DFT results

Formula  Symmetry  System  Functional  γ_surf [J m⁻²]
Ba2Sr6Ca3(01-12) surface  No. 166  Ca termination above Sr  DFT-r2SCAN  0.40